Simulation summary

Q: What does DFT (PBEsol) give for B2 La2 Ni1 Pd1 Rh4 in I4/mmm (-1.5% uniaxial strain along [001])?
A: The DOS near EF (about ±0.2 eV) is 0.145 states/eV per atom, the energy difference ΔE with respect to the unstrained lattice is 2.476 meV per atom and the uniaxial stress (+ tensile, − compressive) is -3.598 GPa.

Q: What does DFT (r2SCAN) give for Ca3Sn2O7 in Cmmm?
A: The volumetric mass density is 4.796 g/cc, the average distance from each atom to its closest neighbor is 2.164 Å, the unit-cell parameter a is 4.061 Å, the b lattice parameter is 20.44 Å, the length of lattice vector c is 3.918 Å and the average distance from the Ca site to its first coordination shell is 2.770 Å.

Task: estimate the r2SCAN+D3(BJ) result for ordered Zr0.5Ti2.5WZn2 in I4/mmm.
Answer: E_f -0.20 eV/atom

Q: What does hybrid DFT (HSE06) give for Si1 Ta2 in P6_3/mmc?
A: The DOS near EF (about ±0.2 eV) is 0.598 states/eV per atom.

Q: What does DFT (LDA) give for In2 S1 Sn1 in I-42d (+0.75% biaxial strain in the (001) plane)?
A: The volume is 29.7 Å³/atom.

Task: estimate the r2SCAN+SOC result for Zr4Ta3TiGe4 in I-42m.
Answer: volume 18.5 Å³/atom

Task: estimate the DFT (r2SCAN) result for CoPdPt2N in P4/mmm (on the lattice of CoPdNi2N).
Answer: theoretical energy gap 0.00 eV

Task: estimate the r2SCAN+SOC result for antiperovskite Co3MgC.
Answer: total magnetic moment per atom 0.32 μB/atom